Within r²SCAN molecular dynamics, the Si primary knock-on atom (PKA) in cubic silicon in Fd3̄m, #227 (PKA coordinated by 4 Si, 144-atom supercell, 0 K, recoil direction [-0.17 -0.23 1], 39° from the direction to a bonded neighbor, impact parameter 1.5 Å with the Si atom 1.8 Å ahead, single trajectory, PKA energy 20.6 eV) is found to have a t(E_pot,max) of 94.3 fs, a PKA displacement at the potential energy maximum of 4.08 angstrom and a d_min(Si–Si) reached in the cell of 1.77 angstrom. Within PBEsol ΔSCF on r²SCAN+rVV10 geometries, a Pt atom (bonded to 8 C) of gaseous trimethyl(methylcyclopentadienyl)platinum (Pt(MeCp)Me3) (isolated molecule) (remark: its lab check passed, but lacked some of these elements; its calibration, in a metal, may not carry over; less sure for a transition metal in a compound) is found to have a Pt 4f7/2 XPS binding energy on the vacuum scale with single-line experimental calibration of 78.70 eV. the first transition state in the aqueous cleavage of the Si-O bond of SiF3-OSi(OH)3 (a cluster model of SiO2) by OH⁻ with N(CH3)4⁺ (3 further explicit waters, etchant at 1 mol/L, its parts already together, associative path; at this point: Si-O forms and H transfer) was studied in B3LYP-D4/C-PCM, where its Si–O(leaving group) distance equals 1.595 angstrom, its imaginary frequency (absolute value) equals 110 1/cm, its r(Si–O, forming) equals 2.302 angstrom and its ∠(forming bond, bond to LG) equals 85 deg. An O atom (bonded to 4 Zn; 2.96 Å from the defect) at an O vacancy holding one H (charge +1; as H on metal; the missing O was bonded to 2 In and 1 Zn; nearest metals Zn at 1.9 Å, In at 1.9 Å, In at 2.1 Å, Zn at 3.4 Å and Zn at 3.5 Å) in a-InZnO (In:Zn = 1:1) was studied in LAK on r²SCAN geometries (remark: such values missed their lab check; a learned potential made the glass), where its NQCC C_Q for ¹⁷O equals -1.63 MHz. Within rev-vdW-DF2//r²SCAN+rVV10, the reaction Hf(NMe2)4 → C8H23HfN4* + H* (by C-H scission; Hf(NMe2)4 = tetrakis(dimethylamido)hafnium) at a full inhibitor layer of bis(dimethylamino)dimethylsilane (bound by SiMe2(NMe2)2 → SiC4H12N* + C2H6N*; 1.3 per nm²) on clean (001) surface of C54-type TiSi₂ (slab cell with a surface area of 1.57 nm²) (remark: not checked against measurements; a product has no bond to the surface, and might desorb; the slab has a lower form) is found to have a reaction energy before product desorption, relative to the separated reactants of 0.84 eV. Within HSE06 on r²SCAN geometries, an In atom (bonded to 6 O; to 5 O without the defect; 2.73 Å from the defect) at interstitial H (charge +1; as a hydroxyl; nearest metals Zn at 2.4 Å, In at 2.7 Å, Ga at 2.8 Å, In at 2.8 Å and Zn at 3.0 Å) in amorphous oxide with a metal composition of In:Ga:Zn = 5:1:3 (remark: such values missed their lab check, which had only other elements; a learned potential made the glass) is found to have an indium-115 quadrupolar coupling C_Q of -220 MHz. The reaction Hf-O + HF → Hf-F + H-O of one molecule with one Hf-O bond in a-HfAl₂O₅ (single representative site, r(Hf–O) = 2.23 Å, 5 O on the attacked Hf, 1 Al + 2 Hf on the leaving O, angles to the bond 100°/140°) was studied in r²SCAN+rVV10 (remark: a learned potential made the glass; other bonds change too; the molecule falls apart with no barrier), where its change in zero-point energy on reaction (from the free molecule and the empty glass) equals 0.13 eV. Within HSE06 ΔSCF on r²SCAN+rVV10 geometries, an F atom (bonded to W; F-W 1.86 Å) of intact adsorbed WF6 on hydroxylated (1̄11) surface of monoclinic HfO₂ with 2.3 terminal and 2.3 bridging OH groups per nm² (θ = 0.76 nm⁻²) (remark: its lab check passed, but had no case like this) is found to have a binding energy Eb of the fluorine 1s level with respect to the vacuum level of the surface without adsorbates (calibrated to one measured line) of 690.02 eV. Within rev-vdW-DF2, the reaction CCHCHCHCC* → CCCHCHCC* + H* on Mo(321) (remark: not checked against measurements) is found to have a reaction energy with each species adsorbed separately of -0.13 eV. the reaction CH3OH* → CH3* + OH* on Al-terminated Al3Ta(110) was studied in RPBE//rev-vdW-DF2 (remark: not checked against measurements), where its reaction energy with each species adsorbed separately equals -1.55 eV. Within DFT-r2SCAN, an O atom (bonded to 2 In and 2 Zn; 3.83 Å from the defect) at interstitial H (charge -1; as a hydroxyl; nearest metals Ga at 2.4 Å, Ga at 2.4 Å, Zn at 2.5 Å, In at 3.1 Å and In at 3.2 Å) in a-InGaZnO₄ cooled at a rate of 3 × 10¹² K/s (remark: not checked against measurements; a learned potential made the glass; metals trap two of the electrons, and in HSE06 such forms are almost never as stable as charge +1; includes a lasting rearrangement of the glass; without the cell's charged background, about 0.2 eV higher per unit of positive charge; with the core hole its sign may differ) is found to have an O 1s binding energy shift without final-state effects, relative to the O average in the defect-free film of 0.30 eV and an initial-state oxygen 1s core-electron binding energy minus that of the same atom without the defect of 0.00 eV. An O atom (bonded to 3 In and 1 Zn; to 2 In and 1 Zn without the defect; 3.13 Å from the defect) at an O vacancy holding one H (charge -1; as H on metal; the missing O was bonded to 3 In and 1 Zn; nearest metals Zn at 1.7 Å, In at 2.1 Å, In at 2.4 Å, In at 2.5 Å and In at 3.5 Å) in amorphous oxide with a metal composition of In:Ga:Zn = 3:1:2 was studied in LAK on r²SCAN geometries (remark: such values missed their lab check; a learned potential made the glass; it may ionize in a larger cell; metals trap two of the electrons, and in HSE06 such forms are almost never as stable as charge +1), where its NQCC C_Q for ¹⁷O equals 2.26 MHz. O_i defect in amorphous In-Ga-Zn oxide, cation ratio In:Ga:Zn = 1:4:1 (at a site where it rests at charge 0 as a peroxide ion, with O bonded to In at 2.17 Å, In at 2.23 Å, and O bonded to Ga at 1.93 Å, Ga at 2.02 Å) was studied in DFT-r2SCAN (remark: a learned potential made the glass; not checked against measurements, and a related check on crystals missed; a single hole may be bound too weakly; one site in one model), where its (0/-) level's depth below the conduction band minimum equals 0.76 eV, its (-/2-) level's depth below the conduction band minimum equals 1.05 eV, its (0/-) level relative to the valence band maximum equals 0.93 eV and its (-/2-) level relative to the valence band maximum equals 0.63 eV. Within PBE0-D3(BJ)//ωB97X-D3(BJ), the gas-phase EI fragmentation pathway ZrH₃ + e⁻ → ZrH₂ + H⁺ + 2e⁻ (remark: not checked against measurements) is found to have a 0 K thermochemical threshold energy of 16.58 eV. Within DFT-r2SCAN, an In atom (bonded to 6 O at 2.09 to 2.45 Å) in amorphous oxide with a metal composition of In:Ga:Zn = 2:1:1 (defect-free, melt-quenched sample 5) (remark: such values missed their lab check, which had only other elements; a learned potential made the glass) is found to have an indium-115 quadrupolar coupling C_Q of -185 MHz and a quadrupolar asymmetry of 0.75. Ga-O bond breaking by F⁻(aq) in Ga₂O₃ modeled as a Ga(OH)F(H₂O)-OGa(OH)₂(H₂O) cluster (pathway with the entering group first bound to the metal, at 1 M etchant with 3 more explicit waters) was studied in B3LYP-D4/C-PCM (remark: this method missed its lab check; the metal has fewer neighbors than in many solids, so may react far more easily than its film; the metal may hold too few waters; ωB97M-V's barriers on metals are below measured ones; forms with a further bridge, which can be much lower, were left out), where its free-energy increase ΔG at 25 °C between the two states identified by ωB97M-V as setting the barrier equals 21.9 kJ/mol. the aqueous cleavage of the Ge-Si bond of Ge(OSiH3)2(SiH3)-SiH3 (a cluster model of SiGe under its native oxide) by HF (3 additional explicit water molecules, 1 M etchant, associative mechanism) was studied in r²SCAN-D4/SMD//B3LYP-D4 (remark: this method missed its lab check; the change with temperature is unreliable; ωB97M-V's barriers for Ge and SiGe are far above those from measured etch rates), where its log10 of the Eyring rate constant per bond (s⁻¹) at 80 °C and 1 M etchant equals -10.8. the aqueous cleavage of the Si-N bond of Si(NH2)2(OH)-NHSiH3 (a cluster model of silicon nitride) by H2PO4⁻ (3 further explicit waters, etchant at 1 mol/L, associative path) was studied in r²SCAN-D4/SMD//B3LYP-D4 (remark: this method missed its lab check; the vibrations don't confirm a saddle), where its G(TS3, Si-N breaking) − ΣG(isolated reactants) at 25 °C equals -9.3 kJ/mol. antipolar orthorhombic (Pbca) ZrO2 with La on 6.25% of the cation sites and compensating vacancies on 1.56% of the O sites, with the dopants filling adjacent cation planes in turn, normal to the polar phase's c axis (no applied stress or strain, modeled with a Zr₃₀La₂O₆₃ cell) was studied in r²SCAN+rVV10 (remark: not checked against measurements), where its relative energy with respect to the ferroelectric Pca2_1 phase equals -12.2 meV per formula unit. Within optB88-vdW//PBE0-D3(BJ), the gas-phase reaction Ru(MeCp)2 → Ru(cyclo[C(CH2)CHCHCHCH])(MeCp) + H (remark: not checked against measurements) is found to have a ΔHr(T = 298 K) of 367.8 kJ/mol. Within rev-vdW-DF2, the band of the O-H stretch of OH bonded to Hf (the 2nd highest in wavenumber of 3 such; one mode per cell) at the reacting site before the step Hf-O-H* + SiH3(NiPr2) → Hf-O-SiH3* + HNiPr2 (earlier: HfCl4 binds at O-H and loses Cl as HCl, then H2O replaces the grafted group's Cl with OH, releasing HCl (three times)) on α-cristobalite SiO2(101) with 4.9 single silanols per nm² (1.6 nm² cell) (remark: such values missed their lab check in r2SCAN+rVV10) is found to have a harmonic vibrational wavenumber ν̃ of 3728 1/cm. Within LAK + Landauer transport, RuAl (CsCl structure) Σ3 (112)[11̄0] STGB containing Ti substituted for Al (areal solute density 2.29 atoms/nm²) (remark: the same calculation in r2SCAN missed its lab check on pure metals' clean boundaries; may not be converged) is found to have a solute-induced increase in specific grain boundary resistance of 0.013 fΩ m², a specific resistance of 0.710 fΩ m², a mean electron reflection probability of 49.2 % and a ballistic Landauer conductance per unit area of 0.6933 ×10¹⁵ S/m². Sc/Ta-codoped ZrO₂ in the antipolar Pbca phase, 3.12 cation% Sc and 3.12 cation% Ta (zero stress, one Zr₃₀ScTaO₆₄ special quasirandom structure (SQS)) was studied in r²SCAN+rVV10, where its average Bader charge per Sc atom equals 2.14 e, its average Bader charge per Zr atom equals 2.69 e, its average Bader charge per Ta atom equals 3.04 e and its average Bader charge per O atom equals -1.34 e. free-standing 2H-WS₂ monolayer with an adsorbed Na atom was studied in rev-vdW-DF2, where its favored charge state with the Fermi energy at the gap centre equals 1 e.